DFT results

We ran r2SCAN+rVV10 on Cd$_2$GeSiAs$_4$ [I$\bar{4}$] and found that its κ$_L$ along the highest-κ direction at room temperature (r2SCAN, BTE) is 7.11 W/(m·K).
We ran DFT-r2SCAN on Ba$_3$CdTa$_2$O$_9$ (barium cadmium tantalum oxide) [P$\bar{3}$m1] and found that its κ$_L$ along the highest-κ direction at room temperature (r2SCAN, BTE) is 2.65 W/(m·K).
When Al$_5$P$_3$Se$_3$ [Pmm2] is calculated with DFT-r2SCAN, the κ$_L$ along the highest-κ direction at room temperature (r2SCAN, BTE) is 24.61 W/(m·K).
We ran r2SCAN+rVV10 on ordered Hg$_{0.25}$Cd$_{0.75}$Se [P$\bar{4}$3m] and found that its κ$_L$ along the highest-κ direction at room temperature (r2SCAN, BTE) is 1.14 W/(m·K).
We ran r2SCAN+rVV10 on ordered Mg$_{0.25}$Zn$_{0.75}$Se [P$\bar{4}$3m] and found that its κ$_L$ along the highest-κ direction at room temperature (r2SCAN, BTE) is 13.13 W/(m·K).
When Sr$_3$(BO$_3$)As [P6$_3$/mmc] is calculated with r2SCAN+rVV10, the κ$_L$ along the highest-κ direction at room temperature (r2SCAN, BTE) is 3.35 W/(m·K).
We ran DFT-r2SCAN on beta-Ca$_2$SiO$_4$ (temperature: 300) and found that its κ$_L$ along the highest-κ direction at room temperature (r2SCAN, BTE) is 3.37 W/(m·K), its mean κ$_{lat}$ at room temperature with no phonon–isotope scattering (r2SCAN phonon BTE) is 2.90 W/(m·K), its r2SCAN BTE 4ph share of heat-carrying phonon scattering at room temperature is 12.2 %, its phonon mean free path at 50% cumulative lattice thermal conductivity at room temperature (BTE, r2SCAN) is 12.4 nm, its κ$_L$ along a at room temperature (BTE, r2SCAN) is 2.62 W/(m·K) and its κ$_L$ along b at room temperature (r2SCAN, phonon BTE) is 3.37 W/(m·K).
When the Ra-Sn compound Ra$_2$Sn [Pnma] is calculated with DFT-r2SCAN, the κ$_L$ along the highest-κ direction at room temperature (r2SCAN, BTE) is 0.65 W/(m·K).
We ran DFT-r2SCAN on PbLa$_3$O$_6$ (lead lanthanum oxide) [R$\bar{3}$] and found that its κ$_L$ along the highest-κ direction at room temperature (r2SCAN, BTE) is 2.44 W/(m·K).
We ran DFT-r2SCAN on rhombohedral LaGaO3 [R-3c] and found that its κ$_L$ along the highest-κ direction at room temperature (r2SCAN, BTE) is 3.96 W/(m·K).
When AgCd$_2$AlSe$_4$ (silver cadmium aluminum selenide) [I$\bar{4}$2m] is calculated with DFT-r2SCAN, the κ$_L$ along the highest-κ direction at room temperature (r2SCAN, BTE) is 1.94 W/(m·K).
When MgZn2Te3 [Cc] is calculated with r2SCAN+rVV10, the κ$_L$ along the highest-κ direction at room temperature (r2SCAN, BTE) is 12.49 W/(m·K).
When KP (potassium phosphide) [P2$_1$2$_1$2$_1$] is calculated with DFT-r2SCAN, the κ$_L$ along the highest-κ direction at room temperature (r2SCAN, BTE) is 1.62 W/(m·K).
When alpha-quartz SiO$_2$ is calculated with r2SCAN+rVV10, the κ$_L$ along the highest-κ direction at room temperature (r2SCAN, BTE) is 12.19 W/(m·K).
When EuGd3S4 [R-3m] (temperature: 300) is calculated with DFT-r2SCAN (remark: without scattering by electrons or spins; metallic, and in good metals electrons carry most of the heat; the lattice part leaves out scattering by electrons, so may be too high), the κ$_L$ along the highest-κ direction at room temperature (r2SCAN, BTE) is 60.80 W/(m·K), the mean κ$_{lat}$ at room temperature with no phonon–isotope scattering (r2SCAN phonon BTE) is 66.50 W/(m·K), the κ$_L$ along a at room temperature (BTE, r2SCAN) is 60.80 W/(m·K), the κ$_L$ along b at room temperature (r2SCAN, phonon BTE) is 60.80 W/(m·K) and the κ$_{ph}$ ∥ c (300 K, BTE, r2SCAN) is 59.41 W/(m·K).
We ran r2SCAN+rVV10 on BaCdAsF [P4/nmm] and found that its κ$_L$ along the highest-κ direction at room temperature (r2SCAN, BTE) is 4.10 W/(m·K) and its Δκ$_L$/κ$_L$ from natural to isotopically pure composition (r2SCAN+vdW, 300 K) is 0.44 %.